Computed values

Formula & Space group & System & Theory & Remark & Formation energy with Fermi level in mid gap [eV] \\
\hline
BaAl4S7 & Pmn2_1, #31 & Al vacancy, Wyckoff site 4b, x = 0.25, y = 0.18, z = 0.42, growth conditions minimizing the defect formation energy & r2SCAN with HSE06 band edges & - & 1.25 \\
Ba3W2O9 & R-3m, #166 & O vacancy, 18h site at (0.16, 0.84, 0.56), under the most favorable growth conditions for the defect & r2SCAN with HSE06 band edges & further charges may be stable; By its imaginary polar vibration the perfect crystal would distort at 0 K, and these numbers are for the undistorted form & -1.22 \\
InSiTe & R-3m, #166 & In vacancy, in the growth limit that most favours this defect & r2SCAN+rVV10 with HSE06 band edges & - & 1.33 \\
B4C & Cm & B vacancy, site 2a at 0.69 0 0.81, in the growth that favours it most & r2SCAN with HSE06 band edges & further charges may be stable & 0.97 \\
Be2Si2As3P & C2, #5 & O-on-P substitution, in the growth limit that most favours this defect & r2SCAN with HSE06 band edges & - & 3.36 \\
Cd4Te3S & Pmm2 & S on Cd's site, site 1a at 0 0 0, in the growth that favours it most & r2SCAN+rVV10 with HSE06 band edges & further charges may be stable & 2.32 \\
defect chalcopyrite ZnGa2Te4 & I-4 & Ga on Zn's site, in the growth that favours it most & r2SCAN+rVV10 with HSE06 band edges & - & 0.23 \\
lithiowodginite (LiTa3O8) & - & Li antisite on the Ta site, at (0.24, 0.09, 0.75), Wyckoff 8f, defect E_form minimized over allowed chemical potentials & r2SCAN with HSE06 band edges & - & 3.18 \\